Calculated properties

Sc$_2$Ge$_2$Se$_5$ in P$\bar{3}$m1; r2SCAN+rVV10; G 25 GPa; E 63 GPa
Co$_3$Ge$_2$ in Pnma; r2SCAN meta-GGA; G 81 GPa; E 208 GPa
K3SrScTi3O10 in Pm; r2SCAN meta-GGA; G 33 GPa; E 86 GPa
ε1-Cu3Ge in Pmmn; r2SCAN meta-GGA; G 52 GPa; E 139 GPa
alpha-TiNBr; r2SCAN+rVV10; G 35 GPa; E 86 GPa
HgMo$_2$Te$_4$ in R$\bar{3}$m; r2SCAN+rVV10; G 22 GPa; E 54 GPa
Ac$_2$MnO$_4$ in P4$_2$/ncm; r2SCAN meta-GGA; G 45 GPa; E 119 GPa
SOF2 in Cm; r2SCAN+rVV10; G 5 GPa; E 14 GPa
Ta$_3$Os in P4/mmm; r2SCAN meta-GGA; G 114 GPa; E 298 GPa
BiRh$_2$AsTe$_2$ in P2$_1$; r2SCAN+rVV10; G 70 GPa; E 176 GPa
LiMgO in P$\bar{3}$m1; r2SCAN meta-GGA; G 22 GPa; E 58 GPa
Be2Si8C9 in P-4m2; r2SCAN meta-GGA; G 207 GPa; E 475 GPa